DFT results

1. monoclinic NaLiAu2Br4 [P2/m]: vdW-DF2 (remark: doubtful: it includes the strain energy of another functional's geometry) enthalpy of mixing ΔH_mix from the R-3m end members LiAuBr2 and NaAuBr2 3.129 meV atom⁻¹
2. rhombohedral Na3LiAu4Br8 [R-3m]: vdW-DF2 (remark: doubtful: it includes the strain energy of another functional's geometry) enthalpy of mixing ΔH_mix from the R-3m end members LiAuBr2 and NaAuBr2 2.389 meV atom⁻¹